{"compound": "SrAlSiN3", "space_group": "Cc", "method": "r2SCAN+rVV10, with faces that a learned potential relaxed and DFT didn't", "nanoparticle formation energy ΔEf at a size of 5 nm, using slab models relaxed only with a machine-learned interatomic potential [eV atom⁻¹]": -1.329}